DFT results

Crystal & Space group & Functional & Remark & Result \\
\hline
magnesium titanium oxide (Mg$_{6}$TiO$_{8}$) & Fm-3m & G0W0 with the Bethe-Salpeter equation (from r2SCAN) & - & calculated optical energy gap from BSE on top of G0W0 4.75 eV; lowest direct excitonic transition energy from G₀W₀ and the Bethe–Salpeter equation 4.78 eV; calculated E$_{b}$ of the optical-gap exciton 1.95 eV \\
Y$_{2}$Ge$_{2}$O$_{7}$ & P4$_{3}$2$_{1}$2 & G0W0 with the Bethe-Salpeter equation (from r2SCAN) & - & calculated optical energy gap from BSE on top of G0W0 6.16 eV; lowest direct excitonic transition energy from G₀W₀ and the Bethe–Salpeter equation 6.16 eV; calculated E$_{b}$ of the optical-gap exciton 0.54 eV \\
ordered In$_{1.5}$Ga$_{0.5}$O$_{3}$ & Ia-3 & G0W0 with the Wannier-Mott model (from r2SCAN) & with the binding by the Wannier-Mott model & calculated optical energy gap from BSE on top of G0W0 2.92 eV; lowest direct excitonic transition energy from G₀W₀ and the Bethe–Salpeter equation 3.00 eV \\
ZnBaP$_{2}$O$_{7}$ & P-1 & G0W0 with the Bethe-Salpeter equation (from r2SCAN) & - & calculated optical energy gap from BSE on top of G0W0 7.06 eV; lowest direct excitonic transition energy from G₀W₀ and the Bethe–Salpeter equation 7.06 eV; calculated E$_{b}$ of the optical-gap exciton 0.89 eV \\